Calculated properties

crystal, symmetry, method, remark, formation energy per atom [eV/atom]
SrOsRuO6, P312, LAK, doubtful: it includes the strain energy of another functional's geometry, -1.70
InGa₃P₂Sb₂, Amm2, TPSS, doubtful: it includes the strain energy of another functional's geometry, -0.15